GaAlK2Te4 (#121) was studied in DFT-HSE06, where its Debye temperature from elastic wave velocities equals 169.9 K.

Rh2MgSi (#123) was studied in optPBE-vdW, where its theoretical VBM–CBM gap equals 0.00 eV.

Within DFT (LDA), AlAgSeTe (#24) is found to have an effective mass of electrons of 0.11 m_e.

Within DFT-PBEsol, SnMoZr6 (#200) (remark: without LO-TO splitting) is found to have a highest optical phonon frequency at Γ of 214 cm-1.

Pb3Sn2ZnTe6 (C2/m) was studied in DFT-PBEsol, where its ΔE_f equals -0.28 eV per atom.

B2NP (#26) (-3.6% equibiaxial strain in (100)) was studied in PBEsol on HSE06 bands+SOC (remark: doubtful), where its isotropic average of the electron mobility at room temperature equals 689.7 cm²/(V s), its average electron mobility μ_e parallel to the strain plane at room temperature equals 311.9 cm²/(V s), its out-of-plane component of the electron mobility μ_n under in-plane strain (300 K) equals 1445 cm²/(V s), its μ_h (300 K, directional average) equals 844.0 cm²/(V s), its μ_h (strain-plane average, 300 K) equals 456.2 cm²/(V s) and its p-type carrier mobility at room temperature, perpendicular to the plane of applied strain equals 1620 cm²/(V s).

Fe2GeS4 (I-42m) was studied in DFT-r2SCAN, where its theoretical direct band gap equals 0.499 eV. In experiments on Fe2GeS4 (Pnma), the band gap is 1.36 eV (direct).

YPt2Zn (P4/mmm) was studied in AM05, where its ΔE_f equals -0.83 eV per atom.

InAgSb2 (#25) was studied in DFT-PBEsol, where its theoretical VBM–CBM gap equals 0.00 eV.

Bi3SbS4Te2 (#6) was studied in HSE06+D3(BJ), where its mean atomic volume equals 26.8 Å^3/atom.

Bi4S4I3Cl (#156) was studied in SOGGA (remark: doubtful: it includes the strain energy of another functional's geometry), where its ΔE_f equals -0.54 eV per atom.

Within DFT-PBEsol, SnMgTe2 (#166) (at 1.5 GPa) is found to have a mean atomic volume of 27.8 Å^3/atom.